DFT results

When a short-circuited RuO2(100)/HfO2(001)/RuO2(100) capacitor with a polar Pca2_1 film and O-terminated electrodes (8 cation planes thick, rutile RuO2 strained to fit the film, abrupt single-domain model, polarization counted from cubic fluorite) is calculated with TASK on r2SCAN+rVV10 geometries (remark: the same calculation in HSE06 missed its lab check; an electrode reconstructed; sensitive to spin), the φ_Bn at the interface where P points from the electrode into the film is 4.80 eV, the electron barrier height for polarization directed toward the interface is 2.94 eV, the hole Schottky barrier height with polarization pointing away from the interface is 1.00 eV and the depth of the valence-band maximum below the electrode Fermi level (P toward the interface) is 2.86 eV. When a metal–ferroelectric–metal stack (P4mm BaTiO3 (001) film, NiAl (001) electrodes with Ni termination, short-circuited) (16 cation planes thick, ending in TiO2 below and BaO above, CsCl-type NiAl strained to fit the film, abrupt single-domain model, polarized toward the top interface) is calculated with r2SCAN+rVV10 (remark: the same calculation in HSE06 missed its lab check; a band edge is near the Fermi level in r2SCAN+rVV10, so carriers may spill into the film), the φ_Bn at the interface where P points from the electrode into the film is 0.28 eV, the electron barrier height for polarization directed toward the interface is 0.25 eV, the hole Schottky barrier height with polarization pointing away from the interface is 1.95 eV and the depth of the valence-band maximum below the electrode Fermi level (P toward the interface) is 1.98 eV. When a shorted capacitor of tetragonal (P4mm) BaTiO3 (001) between RuO2-ended SrRuO3(001) electrodes (17 cation planes thick, ending in BaO, at -2% biaxial strain, cubic perovskite SrRuO3 strained to fit the film, abrupt single-domain model) is calculated with r2SCAN+rVV10 (remark: the same calculation in HSE06 missed its lab check; sensitive to spin; carriers spilled into the film in r2SCAN+rVV10, so barriers and fields reflect a pinned band edge, not the interface), the φ_Bn at the interface where P points from the electrode into the film is 1.31 eV, the electron barrier height for polarization directed toward the interface is 0.00 eV, the hole Schottky barrier height with polarization pointing away from the interface is 0.95 eV and the depth of the valence-band maximum below the electrode Fermi level (P toward the interface) is 2.26 eV. We ran RPBE on r2SCAN+rVV10 geometries on a capacitor stack at 0 V (film: wurtzite Al0.67Sc0.33N (0001), both electrodes: Ru (0001)) (8 cation layers thick, ordered alloy with zigzag minority-cation chains, hcp Ru strained to match the film, single domain, abrupt interfaces) (remark: the same calculation in HSE06 missed its lab check) and found that its φ_Bn at the interface where P points from the electrode into the film is 1.27 eV, its electron barrier height for polarization directed toward the interface is 1.56 eV, its hole Schottky barrier height with polarization pointing away from the interface is 1.73 eV and its depth of the valence-band maximum below the electrode Fermi level (P toward the interface) is 1.44 eV. When (0001)-oriented wurtzite Al0.67Sc0.33N between shorted (111)-oriented platinum electrodes (8 cation planes thick, ordered alloy with zigzag chains of the rarer cation, fcc Pt strained to fit the film, abrupt single-domain model, with 1/3 H added for each outermost cation at its top interface, polarized away from the top interface) is calculated with PBEsol on r2SCAN+rVV10 geometries (remark: the same calculation in HSE06 missed its lab check), the φ_Bn at the interface where P points from the electrode into the film is 1.71 eV, the electron barrier height for polarization directed toward the interface is 1.85 eV, the hole Schottky barrier height with polarization pointing away from the interface is 1.16 eV and the depth of the valence-band maximum below the electrode Fermi level (P toward the interface) is 1.02 eV. When a shorted metal-ferroelectric-metal structure of Pca2_1 Hf0.5Zr0.5O2(001) with Mo(110) as top and bottom electrodes (8-cation-layer ordered-alloy film, bcc-Mo electrodes strained to the film lattice, monodomain, sharp interfaces, P relative to cubic fluorite, topmost cation layer fully substituted with Y, 1/2 O vacancies at the top interface per cation in that layer, P pointing away from the top electrode) is calculated with HSE06 band edges on the r2SCAN+rVV10 line-up (remark: this method missed its lab check), the φ_Bn at the interface where P points from the electrode into the film is 3.48 eV, the electron barrier height for polarization directed toward the interface is 1.77 eV, the hole Schottky barrier height with polarization pointing away from the interface is 2.26 eV and the depth of the valence-band maximum below the electrode Fermi level (P toward the interface) is 3.96 eV. We ran PBEsol with a finer k-mesh on r2SCAN+rVV10 geometries on a shorted metal-ferroelectric-metal structure of Pca2_1 Hf0.5Zr0.5O2(001) with W(110) as top and bottom electrodes (8 cation planes thick, ordered alloy, bcc W strained to fit the film, abrupt single-domain model, polarization counted from cubic fluorite, with Ta in place of all the outermost cations and 1/2 O added for each outermost cation at its top interface, polarized toward the top interface) (remark: the same calculation in HSE06 missed its lab check) and found that its φ_Bn at the interface where P points from the electrode into the film is 1.33 eV, its electron barrier height for polarization directed toward the interface is 0.99 eV, its hole Schottky barrier height with polarization pointing away from the interface is 2.71 eV and its depth of the valence-band maximum below the electrode Fermi level (P toward the interface) is 3.05 eV. When a short-circuited SrRuO3(001)/wurtzite AlN(0001)/SrRuO3(001) capacitor with RuO2-terminated electrodes (8 cation planes thick, cubic perovskite SrRuO3 strained to fit the film, single domain) is calculated with LDA on r2SCAN+rVV10 geometries (remark: the same calculation in HSE06 missed its lab check; an electrode reconstructed; an interface reacted; sensitive to spin), the φ_Bn at the interface where P points from the electrode into the film is 2.77 eV, the electron barrier height for polarization directed toward the interface is 1.99 eV, the hole Schottky barrier height with polarization pointing away from the interface is 1.53 eV and the depth of the valence-band maximum below the electrode Fermi level (P toward the interface) is 2.30 eV. When a short-circuited SrRuO3(001)/wurtzite Al0.67Sc0.33N(0001)/SrRuO3(001) capacitor with RuO2-terminated electrodes (8 cation planes thick, ordered alloy with zigzag chains of the rarer cation, cubic perovskite SrRuO3 strained to fit the film, single domain) is calculated with r2SCAN+rVV10 (remark: the same calculation in HSE06 missed its lab check; the electrode is strained by up to 6.2%; an electrode reconstructed; an interface reacted; a band edge is near the Fermi level in r2SCAN+rVV10, so carriers may spill into the film), the φ_Bn at the interface where P points from the electrode into the film is 2.77 eV, the electron barrier height for polarization directed toward the interface is 1.43 eV, the hole Schottky barrier height with polarization pointing away from the interface is 0.06 eV and the depth of the valence-band maximum below the electrode Fermi level (P toward the interface) is 1.40 eV. We ran self-consistent HSE06 on r2SCAN+rVV10 geometries on a shorted capacitor of polar (Pca21) Hf0.5Zr0.5O2 (001) between Si-ended CoSi2(001) electrodes (8 cation planes thick, ordered alloy, fluorite-type CoSi2 strained to fit the film, abrupt single-domain model, polarization counted from cubic fluorite) (remark: the same calculation in HSE06 missed its lab check; the electrode is strained by up to 5.1%; a hybrid is unreliable in the metal) and found that its φ_Bn at the interface where P points from the electrode into the film is 1.98 eV, its electron barrier height for polarization directed toward the interface is 1.87 eV, its hole Schottky barrier height with polarization pointing away from the interface is 3.76 eV and its depth of the valence-band maximum below the electrode Fermi level (P toward the interface) is 3.87 eV. We ran RPBE on r2SCAN+rVV10 geometries on (0001)-oriented wurtzite Al0.67Sc0.33N between shorted (111)-oriented aluminum electrodes (8 cation planes thick, ordered alloy with zigzag chains of the rarer cation, fcc Al strained to fit the film, abrupt single-domain model, with 1/3 N removed and 1/3 O added for each outermost cation at its top interface, polarized toward the top interface) (remark: the same calculation in HSE06 missed its lab check; an electrode reconstructed) and found that its φ_Bn at the interface where P points from the electrode into the film is 0.80 eV, its electron barrier height for polarization directed toward the interface is 0.35 eV, its hole Schottky barrier height with polarization pointing away from the interface is 2.08 eV and its depth of the valence-band maximum below the electrode Fermi level (P toward the interface) is 2.53 eV. When a short-circuited Pt(001)/BaTiO3(001)/Pt(001) capacitor with a tetragonal P4mm film (13 cation planes thick, ending in TiO2, fcc Pt strained to fit the film, abrupt single-domain model) is calculated with PBEsol with a finer k-mesh on r2SCAN+rVV10 geometries (remark: the same calculation in HSE06 missed its lab check; carriers spilled into the film in r2SCAN+rVV10, so barriers and fields reflect a pinned band edge, not the interface), the φ_Bn at the interface where P points from the electrode into the film is 0.18 eV, the electron barrier height for polarization directed toward the interface is -0.23 eV, the hole Schottky barrier height with polarization pointing away from the interface is 1.62 eV and the depth of the valence-band maximum below the electrode Fermi level (P toward the interface) is 2.03 eV. When a shorted capacitor of wurtzite Ga0.67Sc0.33N (0001) between N-ended MoN(0001) electrodes (8 cation planes thick, ordered alloy with zigzag chains of the rarer cation, NiAs-type MoN strained to fit the film, abrupt single-domain model) is calculated with PBEsol with a finer k-mesh on r2SCAN+rVV10 geometries (remark: the same calculation in HSE06 missed its lab check; an electrode reconstructed), the φ_Bn at the interface where P points from the electrode into the film is 2.50 eV, the electron barrier height for polarization directed toward the interface is 2.29 eV, the hole Schottky barrier height with polarization pointing away from the interface is 0.53 eV and the depth of the valence-band maximum below the electrode Fermi level (P toward the interface) is 0.73 eV. When a shorted metal-ferroelectric-metal structure of Pca2_1 Hf0.5Zr0.5O2(111) with Ru(0001) as top and bottom electrodes (6 cation layers, ordered alloy, hcp Ru strained to match the film, abrupt interfaces, single domain, P referenced to cubic fluorite, 1/4 extra O per outermost cation at the top interface, P pointing toward that interface) is calculated with RPBE on r2SCAN+rVV10 geometries (remark: the same calculation in HSE06 missed its lab check), the φ_Bn at the interface where P points from the electrode into the film is 1.64 eV, the electron barrier height for polarization directed toward the interface is 1.77 eV, the hole Schottky barrier height with polarization pointing away from the interface is 2.50 eV and the depth of the valence-band maximum below the electrode Fermi level (P toward the interface) is 2.37 eV. We ran PBEsol with a finer k-mesh on r2SCAN+rVV10 geometries on a shorted thin-film capacitor of wurtzite-structured Al0.67Sc0.33N(0001) with Ti-terminated TiN(111) as top and bottom electrodes (8 cation planes thick, ordered alloy with zigzag chains of the rarer cation, rock-salt TiN strained to fit the film, single domain, with 1/3 N added for each outermost cation at its top interface, polarized away from the top interface) (remark: the same calculation in HSE06 missed its lab check; the electrode is strained by up to 5.6%; an interface reacted; carriers spilled into the film in r2SCAN+rVV10, so barriers and fields reflect a pinned band edge, not the interface) and found that its φ_Bn at the interface where P points from the electrode into the film is -0.43 eV, its electron barrier height for polarization directed toward the interface is 1.57 eV, its hole Schottky barrier height with polarization pointing away from the interface is 3.40 eV and its depth of the valence-band maximum below the electrode Fermi level (P toward the interface) is 1.40 eV. We ran LDA on r2SCAN+rVV10 geometries on a metal–ferroelectric–metal stack (P4mm PbTiO3 (001) film, RhAl (001) electrodes with Rh termination, short-circuited) (monodomain ferroelectric of 17 cation planes with PbO terminations, CsCl-type RhAl epitaxially strained to it, atomically sharp interfaces) (remark: the same calculation in HSE06 missed its lab check; the electrode is strained by up to 7.8%) and found that its φ_Bn at the interface where P points from the electrode into the film is 0.72 eV, its electron barrier height for polarization directed toward the interface is 0.42 eV, its hole Schottky barrier height with polarization pointing away from the interface is 0.91 eV and its depth of the valence-band maximum below the electrode Fermi level (P toward the interface) is 1.22 eV.